We ran mTASK on a (100) slab of orthorhombic TiSi₂C₃ [Imm2] (9.4-Å-thick slab) and found that its ionisation energy is 4.45 eV.